Simulation summary

| crystal | space group | case | method | remark | result |
|---|---|---|---|---|---|
| CSn2Y4 | I4/mmm | - | HISS | - | calculated energy gap between occupied and unoccupied states 0.000 eV |
| silver indium diselenide | R-3m | - | HSE | - | calculated energy gap between occupied and unoccupied states 0.197 eV |
| Cd4F6O | P4_2/nmc | neutral cadmium vacancy (V(Cd)), 44-atom host supercell | HSE | - | calculated energy gap between occupied and unoccupied states 0.048 eV; total spin moment ms of the cell 2 Bohr magnetons; maximum site-projected spin moment 0.909 Bohr magnetons |
| BiIn2SbTe4 | P2/m | neutral bismuth vacancy (V(Bi)), 32-atom host supercell | SOGGA | - | calculated energy gap between occupied and unoccupied states 0.000 eV |
| tantalum monophosphide | I4_1md | - | N12 | - | calculated energy gap between occupied and unoccupied states 0.000 eV |
| AgF6Ru | P-31c | - | HSE | - | calculated energy gap between occupied and unoccupied states 2.735 eV; maximum site-projected spin moment 1.895 Bohr magnetons |
| MgO8Zn7 | R3m | aluminum incorporated on the zinc sublattice (Al(Zn)) (site 1 of 7), substitution level 1/21 | HSE | - | calculated energy gap between occupied and unoccupied states 0.000 eV |
| Al3AsGa3Sb5 | P3m1 | neutral gallium-on-aluminum antisite defect (Ga(Al)) (site 3 of 3), 36-atom host supercell | GGA-PBEsol | - | calculated energy gap between occupied and unoccupied states 0.081 eV |
| Y2SSeH2 | P-3m1 | neutral S vacancy, 24-atom cell | GGA-PBEsol | - | calculated energy gap between occupied and unoccupied states 0.810 eV |
| pilsenite (Bi4Te3) | R-3m | strontium incorporated on the bismuth sublattice (Sr(Bi)) (6-fold site), substitution level 1/16 | r²SCAN | - | calculated energy gap between occupied and unoccupied states 0.000 eV |
| Ge5Sn | P6_3mc | - | SOGGA11 | - | calculated energy gap between occupied and unoccupied states 0.000 eV |
| AsNbPTa | Cc | germanium incorporated on the arsenic sublattice (Ge(As)) (site 1 of 2), substitution level 1/8 | HSE | - | calculated energy gap between occupied and unoccupied states 0.000 eV |
| InBiTe | Pnma | Sb substituting for Te, 12.5% Sb | HSE | - | calculated energy gap between occupied and unoccupied states 0.000 eV |
| HgSe2Te3Zn4 | Cm | neutral selenium vacancy (V(Se)) (next to 1 Hg and 3 Zn), 30-atom host supercell | HISS | doubtful: the k-mesh, or the interpolation on it, may be too coarse | calculated energy gap between occupied and unoccupied states 0.049 eV |
| epsilon-InSe | P-6m2 | Ir substituting for In (site 2 of 2), 1 in 16 | LDA | - | calculated energy gap between occupied and unoccupied states 0.000 eV |
| Rb2InBiBr6 | R3 | Ba substituting for Rb (site 1 of 2), 1 in 6 | DD-RSH-CAM | - | calculated energy gap between occupied and unoccupied states 0.000 eV; total spin moment ms of the cell 1 Bohr magnetons; maximum site-projected spin moment 0.423 Bohr magnetons |
| Yb2ZnS2Te2O14 | P-1 | Y substituting for Yb, 1 in 4 | HSE | 4f levels left out | calculated energy gap between occupied and unoccupied states 5.889 eV |
| beta-MoSi2 | P6222 | - | r2SCAN+D3(BJ)-ATM | - | calculated energy gap between occupied and unoccupied states 0.152 eV |
| Ge3STe2 | P1 | - | r²SCAN | - | calculated energy gap between occupied and unoccupied states 0.094 eV |
| La2Sn2O7 | Fd-3m | As substituting for O (next to 4 La), 1 in 28 | PBE0 | - | calculated energy gap between occupied and unoccupied states 0.000 eV; total spin moment ms of the cell 1 Bohr magnetons; maximum site-projected spin moment 0.471 Bohr magnetons |
| AlCuRu | F-43m | molybdenum incorporated on the ruthenium sublattice (Mo(Ru)), 6.25% Mo doping | r²SCAN | - | calculated energy gap between occupied and unoccupied states 0.000 eV |
| Mg6SnO8 | Fm-3m | Au substituting for Mg, 1 in 24 | r²SCAN | - | calculated energy gap between occupied and unoccupied states 0.662 eV |
| CN | Pnnm | selenium incorporated on the nitrogen sublattice (Se(N)), substitution level 1/32 | GGA-PBEsol | - | calculated energy gap between occupied and unoccupied states 0.687 eV |
| SrCaAuN | P21/m | Mg substituting for Ca, 1 in 8 | r²SCAN | - | calculated energy gap between occupied and unoccupied states 0.000 eV |